Computed values

TaNbRuCu intermetallic (space group P2/m) by DFT-PBEsol => bulk modulus 227 GPa
Na3LiZn2Ge2Se8 (space group P1) by DFT (r2SCAN) => bulk modulus 32 GPa
strontium gold zinc silicide Sr2Au2ZnSi5 (space group Amm2) by DFT-PBEsol => bulk modulus 83 GPa
LaTaN2O (space group Ima2) by DFT-PBEsol => bulk modulus 209 GPa